the IrRhZnSi(110) surface in F4̄3m (4.2 Å slab) was studied in PET-MAD-S 1.6 (machine-learned potential), where its surface energy σ equals 1.7 J/m2.